Simulation summary

Calculations on the reaction Zr(NMe2)4 → Zr(NMe2)3* + NMe2* (Zr(NMe2)4 = tetrakis(dimethylamido)zirconium) at a full inhibitor layer of aniline (bound by aniline → C6H6N* + ½ H2; 2.7 per nm²) on clean (110) facet of W (1.48 nm² cell) with r²SCAN+rVV10 (remark: an unconfirmed saddle) yield a d$_{TS}$(Zr–N), reacting atoms of 3.10 Å, a d$_{TS}$(Zr–W), reacting atoms of 4.72 Å and a d$_{TS}$(N–W), reacting atoms of 2.25 Å. With r²SCAN+rVV10, we obtain for the reaction [C6H6N]* + ZrCl4 → Cl* + [C6H6N]ZrCl3 at a full inhibitor layer of aniline (bound by aniline + OH* → C6H6N* + H2O; 4.2 per nm²) on amorphous HfO2 with 6.7 OH per nm² (1.19 nm² cell) (remark: one patch of a glass that a learned potential made) a d$_{TS}$(Zr–N), reacting atoms of 3.16 Å, a d$_{TS}$(Cl–Hf), reacting atoms of 2.78 Å, a d$_{TS}$(Zr–Cl), reacting atoms of 2.50 Å and a d$_{TS}$(N–Hf), reacting atoms of 2.31 Å.